DFT results

compound  symmetry  system  method  remark  result
a free-standing (-111) film of 6 cation layers cut from monoclinic (P21/c) Hf0.5Zr0.5O2  -  Hf and Zr in alternate planes, bare, doped with 1 Ti for Hf per 44 Å² cell, dopants in the second cation layer  r²SCAN+rVV10  not checked against measurements; the k-mesh can miss a band edge  ionisation energy I for the face near the dopant sites 6.85 eV; IE (face away from the dopants) 6.80 eV; surface electron affinity on the side of the slab closer to the dopants 3.77 eV; EA (far face) 3.72 eV; computed energy gap (counting any surface states) 3.08 eV
two-atom system of uncharged Tc and Cs in free space  -  lowest potential curve found, separated-atom asymptote set to zero  scalar-relativistic MP2  not checked against measurements  interaction energy at a separation of 0.8 Å 659.1 eV; interaction energy at a separation of 0.9 Å 420.2 eV; interaction energy at a separation of 1 Å 274.3 eV; interaction energy at a separation of 1.1 Å 178.9 eV; interaction energy at a separation of 1.2 Å 118.2 eV; interaction energy at a separation of 1.3 Å 77.85 eV
amorphous InGaZnO4  -  In atom (bonded to 5 O; 3.89 Å from the defect) at an O vacancy holding one H (charge -1; as H on metal; the missing O was bonded to 1 In, 2 Ga and 1 Zn; nearest metals Ga at 1.8 Å, Ga at 2.1 Å, In at 2.3 Å, Zn at 2.4 Å and In at 3.7 Å)  HSE06 on r²SCAN geometries  such values missed their lab check, which had only other elements; a learned potential made the glass; metals trap two of the electrons, and in HSE06 such forms are almost never as stable as charge +1  quadrupole coupling constant C_Q of ¹¹⁵In -322 MHz
an isolated pair of neutral Fe and Y atoms  -  lowest electronic state found  scalar-relativistic r²SCAN  -  highest occupied molecular orbital energy at a separation of 0.25 Å -3.57 eV; highest occupied molecular orbital energy at a separation of 0.3 Å -4.36 eV; highest occupied molecular orbital energy at a separation of 0.35 Å -5.22 eV; highest occupied molecular orbital energy at a separation of 0.4 Å -4.97 eV; highest occupied molecular orbital energy at a separation of 0.45 Å -4.95 eV; highest occupied molecular orbital energy at a separation of 0.5 Å -3.94 eV
Ti(OMe)4 adsorbed on a free monolayer of MoS2  -  0.72 intact molecules per nm²  r²SCAN+rVV10  not checked against measurements; counts from the monomer, though the vapour can be largely dimers  adsorption energy E$_{ads}$ (negative = exothermic) -0.63 eV
rhombohedral MgZr$_2$  No. 166  -  r²SCAN + Boltzmann transport with electron-phonon scattering  this method missed its lab check on Hall coefficients for a constant mean free path; so anisotropic that a polycrystal's value can lie far from the mean; the functionals disagree on the Hall coefficient's sign  295 K ordinary Hall coeff. (low field, B along a, − for electrons, + for holes) -9.71 ×10⁻¹⁰ m³/C; low-field ordinary Hall coefficient R$_H$ at 295 K for B ∥ c -8.29 ×10⁻¹⁰ m³/C; orientationally averaged weak-field ordinary Hall coefficient at 295 K -9.24 ×10⁻¹⁰ m³/C; phonon-limited Hall mobility at 295 K from direction-averaged transport coefficients 17 cm² V⁻¹ s⁻¹
tetragonal (P42/nmc) ZrO2 with Ge on 6.25% of the cation sites, with the dopants filling adjacent cation planes in turn, normal to the polar phase's c axis  -  stress-free, Zr30Ge2O64 cell  r²SCAN+rVV10  not checked against measurements  mean electronic dielectric constant 5.05
aqueous cleavage of the Sn-O bond of Sn(OH)3-OIn(OH)2(H2O) (a cluster model of an oxide of In, Ga, Zn or Sn, such as IGZO or ITO) by F⁻  -  3 additional explicit H₂O, etchant at 1 mol L⁻¹, path starting with binding of the new group at the metal center  PBE0-D3(BJ)/SMD//B3LYP-D4  this method missed its lab check; the metal has fewer neighbors than in many solids, so may react far more easily than its film; the metal may hold too few waters; ωB97M-V's barriers on metals are below measured ones; forms with a further bridge, which can be much lower, were left out  Gibbs free energy of activation ΔG‡ at 25 °C for the greatest climb from the reactants or any previously reached minimum 37.4 kJ/mol; base-10 logarithm of the per-bond Eyring rate in s⁻¹ at 25 °C and an etchant concentration of 1 mol L⁻¹ 6.2
gas-phase electron-impact dissociative ionization TiF$_4$ + e⁻ → F⁺ + TiF$_3$ + 2e⁻  -  -  CCSD(T)//ωB97X-D3(BJ)  not checked against measurements  minimum energy thermochemically required for the reaction at 0 K 23.09 eV
Ni substituting for Al at the Σ7 (321)[$\bar{1}$11] symmetric tilt grain boundary in CsCl-type NiAl  -  boundary-plane supercell of 0.92 nm² containing one antisite atom  r²SCAN  not checked against measurements  Rice-Wang change in work of separation per antisite atom, with the antisite atom at its most stable site on either fracture surface (negative = embrittling) 0.58 eV; change in the work of separation per unit area, antisite atom at its most stable site on either fracture surface 0.10 J/m2; surface segregation energy of an antisite defect in bulk NiAl, most stable site on either fracture surface, negative if bound 0.06 eV
4H-SiC (P63mc) with Bi on 1.56% of the Si sites (7.6×10²⁰ cm⁻³)  -  periodic array of neutral dopants, site beside 4 C (quasi-cubic), at the undoped r2SCAN lattice, site symmetry 3m, no spin-orbit coupling  LAK on r²SCAN geometries  not checked against measurements; another form is close in energy, and other methods may prefer it  computed E$_g$(doped) − E$_g$(undoped), taken between host-like band edges -0.019 eV
cubic germanium  No. 227  Cr_i at the (111) ESF, charge state +1  HSE06 on r²SCAN geometries (VASP)  not checked against measurements  ΔE$_{seg}$ (most stable site in or adjacent to the fault, < 0 if bound) -0.112 eV
gas-phase dissociative electron attachment e⁻ + GaMe(SH) → Ga(SH) + CH3⁻  -  -  ωB97M-V//ωB97X-D3(BJ)  not checked against measurements  minimum energy thermochemically required for the reaction at 0 K 1.06 eV
MgCl$_2$(10$\bar{1}$4)  -  reaction Mg* + 2 Cl* + HI(g) → Mg vacancy + MgClI(g) + HCl(g) at a top Mg atom (originally bonded to 5 Cl), lateral cell area of 1.56 nm²  ωB97M-V//r²SCAN+rVV10  r2SCAN+rVV10 missed its lab check on which materials etch  overall reaction energy per removed atom 3.33 eV
Si$_2$Cl$_6$* → SiCl$_2$SiCl$_3$* + Cl* on Co/Si-terminated CoSi(100)  -  -  harmonic transition-state theory on optB88-vdW//rev-vdW-DF2  the same calculation in rev-vdW-DF2 missed its lab check on barriers; an adsorbate has partly split  log10(k$_{rev}$/s⁻¹) at 300 °C, per site at unit coverages 5.6
fcc iridium (111) with a clean, smooth surface  -  surface cell area 102 Å²  r²SCAN  -  surface interlayer relaxation Δd$_{12}$/d$_0$ (negative for contraction) -2.2 %
CH$_2$CH(CH$_2$)O* + O* → CH$_2$CH(CH)O* + OH* step on the (211) surface of Rh  -  -  RPBE//rev-vdW-DF2  not checked against measurements  ΔE of reaction with adsorbates at infinite separation -0.15 eV
the Σ11 (554)/(-1-18)[1-10] asymmetric tilt grain boundary in fcc Cu  -  -  RPBE  the same calculation in r2SCAN missed its lab check; may depend on the cell's size  grain boundary energy 0.546 J/m2
monoclinic hafnium oxide  -  Se$_\text{O}$ defect, 3-fold Hf-coordinated O site, mean distance 2.08 Å, total magnetic moment 0 μB for q = +4 and 1 μB for q = +3, metastable configuration for q = +4  HSE06  it has rearranged away from the named sites; one charge is never the lowest (negative U)  transition level (4+/3+) above E$_v$ 1.82 eV; transition level (4+/3+) below E$_c$ 3.90 eV
a free-standing (-111) film of 5 cation layers cut from monoclinic (P21/c) ZrO2  -  with 1 H2O taken up on each face per 44 Å² cell  r²SCAN+rVV10  this method missed its lab check  surface energy γ (mean of both faces, relative to the crystal and free H2O at 0 K) 0.80 J/m2; adsorption energy per H$_2$O relative to the bare film (negative if favorable) -1.560 eV
aqueous cleavage of the Si-O bond of SiF2-O in the ring SiF2O(SiH2O)3 (a cluster model of SiO2) by OH⁻  -  3 extra explicit H2O, [etchant] = 1 M, associative pathway  ωB97M-V/C-PCM//B3LYP-D4  this method missed its lab check  Gibbs free energy of activation ΔG‡ at 25 °C for the greatest climb from the reactants or any previously reached minimum 59.8 kJ/mol; base-10 logarithm of the per-bond Eyring rate in s⁻¹ at 25 °C and an etchant concentration of 1 mol L⁻¹ 2.3
freestanding Hf$_{0.5}$Zr$_{0.5}$O$_2$ membrane with (111) faces and 5 cation layers, derived from the polar oIII polymorph (Pca2_1)  -  polarization along the c axis, alternating Hf/Zr layers, coverage of 1 H$_2$O per 45 Å² on each surface  PBEsol on r²SCAN+rVV10 geometries  the same calculation in r2SCAN+rVV10 missed its lab check; includes the effect of the field from its faces' net charge  adsorption energy per H$_2$O relative to the bare film (negative if favorable) -1.587 eV
O-substituted GaN (P63mc, N-site dopant fraction 1.39%, dopant density 6.1×10²⁰ cm⁻³)  -  neutral dopants in a periodic supercell, undoped r2SCAN lattice parameters, without SOC  r²SCAN  not checked against measurements  E$_F$ − E$_C$ (rigid-band approximation, undoped host at the same electron concentration) 0.968 eV; rigid-band density of states at the Fermi level of the undoped host at the same electron concentration 1.3e+21 per eV per cm³
gas-phase reaction RhH(CO)$_3$⁻ → RhH(CO)$_2$⁻ + CO  -  -  ωB97M-V//ωB97X-D3(BJ)  not checked against measurements  E$_{diss}$ at 0 K 1.31 eV